DFT results

YNbCN [P-6m2] | PET-MAD-S 1.6 (machine-learned potential) | lowest Γ-point phonon frequency excluding acoustic modes (imaginary reported as negative): 110.6 cm^-1
Hg3Mg5S7Se [P3m1] | LDA | CBM effective mass: 0.13 mₑ